Within r2SCAN+rVV10, an O atom (in C8H21HfN2O2; bonded to C and Hf) of the adsorbed product of the step O-Hf(NEtMe)3* + glycol → O-Hf(NEtMe)2(OCH2CH2OH)* + HNEtMe (earlier: Hf(NEtMe)4 binds at O-H and loses NEtMe as HNEtMe) on (101)-oriented α-cristobalite SiO2 with a single-silanol surface concentration of 4.9 × 10¹⁴ cm⁻² (coverage 0.61 per nm²) (remark: the product may have lower forms) is found to have an oxygen–carbon bond length of 1.39 Å, an oxygen–hafnium bond length of 1.94 Å and a height above the topmost non-hydrogen atom of the adsorbate-free surface of 2.5 Å.
Within r2SCAN+rVV10, an O atom (in C5H7O2; bonded to C, and to Si of the surface; accepting an H bond from N; one of 2 alike) of reacted acetylacetone (enol) (split into C5H7O2 (on N and Si) and H (on N)) on bare β-Si3N4 (0001) surface (coverage 0.67 per nm²) (remark: the surface is metastable, as it has a lower form; other products may be lower) is found to have an oxygen–carbon bond length of 1.49 Å, an interatomic distance of the O-Si bond (adsorbate to substrate) of 1.66 Å, a H···acceptor distance of the hydrogen bond accepted from N of 2.24 Å and a height above the topmost non-hydrogen atom of the adsorbate-free surface of 1.1 Å.